Computed values

We ran r2SCAN on DyRuAsO (P4/nmm, no. 129) and found that its ħω_p,a is 3.5 eV and its ωp (E ∥ c) is 0.41 eV.